## Si(110) with adsorbed H covering the rest of the surface, band of the Si-H stretch of SiH bonded to three Si (2 modes per cell) at the reacting site before the step BH3(g) → BH2* + H* (at two bonded surface atoms (bare Si and bare Si)), cell area 1.3 nm²
r²SCAN+rVV10 results
ω_harm (intensity-weighted mean): 2135 1/cm
anharmonic frequency (Morse estimate): 2055 1/cm
ν̃_harm with H replaced by ²H: 1535 1/cm

## α-quartz SiO2 (#154), boron–gallium defect pair (B_Si–Ga_Si), charge -1, C1 symmetry, local vibrational mode: the only one, in a phonon gap
DFT-r2SCAN results
remark: its lab check passed, but had no case like this; may lie within the host's longitudinal optical band
ν_harm: 913 1/cm
harmonic local-mode frequency with boron-10 substituted for the defect's boron-11 atom: 932 1/cm
ω_harm (one nearby Si as ³⁰Si instead of ²⁸Si): 906 1/cm